{"formula": "the reaction CH3OH* → CH3* + OH* on Si-terminated C49-TiSi2(021) (axes a < c < b)", "xc": "RPBE//rev-vdW-DF2", "remark": "not checked against measurements", "ΔE of reaction with adsorbates at infinite separation [eV]": -1.91}
{"formula": "CH2NH2* → CH2NH* + H* on N/Ti-terminated TiN(100)", "xc": "r2SCAN+rVV10//rev-vdW-DF2", "remark": "not checked against measurements", "ΔE of reaction with adsorbates at infinite separation [eV]": 0.83}
{"formula": "CH2NCH(ads) → CH2NC(ads) + H(ads) on Si-terminated IrSi(011) (axes b < a < c)", "xc": "rev-vdW-DF2", "remark": "not checked against measurements", "ΔE of reaction with adsorbates at infinite separation [eV]": -0.06}
{"formula": "a-SiOC (9 at.% C, H-free, Si42C10O64 supercell)", "case": "reaction Si-O + HF → Si-F + H-O of one molecule with one Si-O bond, minimum from a search over such bonds", "xc": "r2SCAN+rVV10", "remark": "this method missed its lab check on reaction energies; the glass is a bond-switching model", "ΔE_rxn (vs. free molecule + empty glass, negative = favourable) [eV]": -1.91}